Simulation summary

| crystal | system | functional | average Ag-O bond distance [Å] | average Ag-P bond distance [Å] | mean Ag-Ag bond length [Å] | closest approach of hydrogen atoms in different molecules [Å] | closest approach of carbon atoms in different molecules [Å] | smallest intermolecular C–H separation [Å] |
|---|---|---|---|---|---|---|---|---|
| solid Ag2(thd)2(PEt3)2 | molecular crystal, space group P-1, Z = 2 in the primitive cell | rev-vdW-DF2 | 2.253 | 2.319 | 2.883 | 2.15 | 3.43 | 2.87 |